When Li_{Zn} in tetragonal intermetallic Cu3Zn (#139) (substitution level 1/9) is calculated with DFT-PBEsol, the D(E) averaged from about 0.4 eV below to about 0.4 eV above E_F is 0.287 states/eV per atom.
When Sb_{Bi} (next to 3 S and 3 Te) in rhombohedral Bi2S2Te (#160) (substitution level 1/14) is calculated with DD-r2SCANH, the theoretical largest spacing between adjacent energy levels near the Fermi level is 1.172 eV and the theoretical HOMO-LUMO gap is 1.172 eV.
We ran MS-PBEl on Ca2Pt3CuAl4 (P-4m2) and found that its D(E) averaged from about 0.4 eV below to about 0.4 eV above E_F is 0.479 states/eV per atom.
When cubic La6AlCrO2 (lanthanum aluminum chromium oxide) (#225) is calculated with DFT (r2SCAN) (remark: doubtful: two programs disagree under PBEsol), the crystallographic density D_x is 6.067 g/cc, the average nearest-neighbor distance is 2.737 Å, the cell length a is 10.11 Å, the mean bond length at the Al site for 12-fold coordination is 3.575 Å and the mean bond length at the Cr site for 12-fold coordination is 3.575 Å.
We ran r2SCAN-L on trigonal intermetallic Ru5Ni3 (#156) and found that its D(E) averaged from about 0.4 eV below to about 0.4 eV above E_F is 1.223 states/eV per atom.
We ran DFT-PBEsol on a (100)-oriented film of intermetallic ZrPd2Cu (~8 Å thick ({110} of the parent tetragonal lattice), outermost Cu replaced by Ni) (remark: doubtful) and found that its D(E) averaged from about 0.2 eV below to about 0.2 eV above E_F is 0.889 states/eV per atom.
We ran mBEEF on KAuCl2 (C2/m) (remark: doubtful: it includes the strain energy of another functional's geometry) and found that its formation energy from the elements is -1.31 eV per atom.
We ran hybrid DFT (HSE06) on orthorhombic InGa4AsSb4(100) (#44) (4.3 Å slab) and found that its CBM depth below vacuum is 3.61 eV.
We ran DFT-PBEsol on H substituting for O (site 4 of 5) in α-SrSiO3 (C2/c) (1 in 18) and found that its theoretical largest spacing between adjacent energy levels near the Fermi level is 4.680 eV and its theoretical HOMO-LUMO gap is 0.000 eV.
We ran DFT-PBEsol on neutral V_{Pt} in orthorhombic intermetallic Co2Pt (#62) (Co-rich case, periodic cell with 24 atoms) and found that its E_form is 2.20 eV.
We ran DFT-PBEsol on tetragonal Cs2SnCl2At2(100) (#139) (5.6 Å slab) and found that its CBM depth below vacuum is 2.54 eV.
When a neutral Si interstitial in LaSi2TaO8 (I-4) (24-atom cell) is calculated with DFT (LDA), the M_tot per cell is 0.003 μ_B.
We ran GFN1-xTB (tight binding) on neutral V_{Ge} (site 2 of 9) in trigonal Ge9Si2C (#156) (cell size N_atoms = 48) and found that its D(E) averaged from about 0.4 eV below to about 0.4 eV above E_F is 0.241 states/eV per atom.
When a (110)-oriented film of intermetallic Pt3Cu (film thickness ~10 Å, {100}-oriented with respect to the parent cubic axes, Ni in place of the outermost Pt) is calculated with DFT-PBEsol, the D(E) averaged from about 0.2 eV below to about 0.2 eV above E_F is 1.528 states/eV per atom, the spin polarization P close to the Fermi level is -48.12 % and the maximum local spin moment is 0.838 μ_B.
When tetragonal intermetallic MgScZr2(110) (#99) (4.5 Å slab) is calculated with MVS, the WF is 3.55 eV.
When Sr2Ag (C2/m) is calculated with DFT (r2SCAN), the cell length a is 14.36 Å, the unit-cell parameter b is 4.360 Å and the c is 9.591 Å.
We ran mBJ on Au_{Mg} in orthorhombic BaMgF4 (barium magnesium fluoride) (#63) (substitution level 1/4) and found that its M_tot per cell is 1 μ_B and its maximum local spin moment is 0.675 μ_B.
We ran HISS on monoclinic intermetallic VNi5(110) (#12) (9.4 Å slab) and found that its theoretical energy band gap is 0.00 eV.
When tetragonal Zr2Ni2GeSb(110) (#122) (8.4 Å slab) is calculated with hybrid DFT (HSE06), the D(E) averaged from about 0.2 eV below to about 0.2 eV above E_F is 0.392 states/eV per atom.
We ran PET-OMAD-S (machine-learned potential) on neutral V_{Ga} in tetragonal Pt5GaP (platinum gallium phosphide) (#123) (28-atom host supercell, chemical potentials taken from the elemental phases) and found that its E_form is 2.54 eV.
When the (100) surface of CaHfS3 (Pnma) (10.4 Å film) is calculated with HSEsol, the ionization potential is 6.74 eV.
We ran AM05 on Sr_{Rb} in tetragonal Rb2TeO2F4 (#87) (substitution level 1/8) and found that its theoretical largest spacing between adjacent energy levels near the Fermi level is 3.102 eV and its theoretical HOMO-LUMO gap is 0.000 eV.
We ran DFT-PBEsol on a neutral F interstitial in KBa2O6I (R-3) (30-atom cell, from the pure elements) and found that its E_form is -0.41 eV.
We ran DFT (LDA) on tetragonal intermetallic Sc3Co2Pd(110) (#123) (8.9 Å slab) and found that its WF is 3.62 eV.
We ran AM05 on Pb substituting for Mg in Ca2MgCu2 (P-3m1) (1 in 6) and found that its D(E) averaged from about 0.4 eV below to about 0.4 eV above E_F is 0.664 states/eV per atom.
We ran hybrid DFT (HSE06) on the (10-10) surface of Hf2ZrMo3N6 (P-62m) (8.8 Å film) and found that its theoretical energy band gap is 0.00 eV.
When the (10-10) facet of hexagonal TiRuP (titanium ruthenium phosphide) (#189) (10.7 Å slab) is calculated with MACE-MPA-0 (machine-learned potential), the surface formation energy is 2.08 J/m^2.
When tetragonal intermetallic MgLa2Co2(100) (#127) (10.9 Å slab) is calculated with HSEsol+SOC, the WF is 2.18 eV.
We ran hybrid DFT (HSE06) on cubic Mg3CdS4 (magnesium cadmium sulfide) (#215) and found that its mean atomic volume is 23.4 Å3/atom.
We ran DFT-PBEsol on orthorhombic intermetallic CrIr5 (#65) and found that its cell length a is 3.791 Å, its unit-cell parameter b is 11.36 Å, its c is 3.798 Å, its crystallographic density D_x is 20.57 g/cc, its average nearest-neighbor distance is 2.647 Å and its minimum nearest-neighbour distance is 2.640 Å.
We ran DFT (r2SCAN) on rhombohedral intermetallic Sc4RuZnGa2 (#166) and found that its D(E) averaged from about 0.4 eV below to about 0.4 eV above E_F is 0.439 states/eV per atom.
When orthorhombic Mn2AlGaGe2 (manganese aluminum gallium germanide) (#74) is calculated with SOGGA, the formation energy from the elements is -0.23 eV per atom.